- gaseous Co(MeCp)(chd)⁻, doublet, anion of: (1,3-cyclohexadiene)(methylcyclopentadienyl)cobalt: B2GP-PLYP-D3(BJ)//ωB97X-D3(BJ) (remark: spin-contaminated) electronic energy of the quartet relative to the doublet 0.73 eV
- gaseous NiH(dmamp)⁺, doublet, cation of: (1-dimethylamino-2-methyl-2-propoxo)hydridonickel: ωB97M-V//ωB97X-D3(BJ) electronic energy of the quartet relative to the doublet 0.35 eV
- gaseous MnCp(CO)(CNMe)⁻, doublet, anion of: carbonyl(cyclopentadienyl)(methyl isocyanide)manganese: ωB97M-V//ωB97X-D3(BJ) (remark: the quartet is spin-contaminated, so the true gap may differ much; spin-contaminated) electronic energy of the quartet relative to the doublet 0.68 eV